Calculated properties

rev-vdW-DF2//r2SCAN+rVV10 gives the etch step (*CH2)(*O)2SiF + HF(g) + H2O(g) → (*CH2)(*O)SiF2 + *OH + H2O(g) (HF breaking the Si-O back bond, with H2O as the proton's relay; CH2 in place of one of the site's O neighbours) on α-cristobalite SiO2(101) with 4.9 single silanols per nm² (1.63 nm² cell) (remark: not checked against measurements) a simultaneous adsorption energy of both reactant molecules (below zero when bound) of -1.21 eV, an overall reaction energy (isolated reactants to isolated products) of 0.27 eV, a reaction energy E_rxn (separated reactants to separated products, best of the sites sampled) of -0.33 eV and a reaction energy from separated reactants to adsorbed products of -0.23 eV.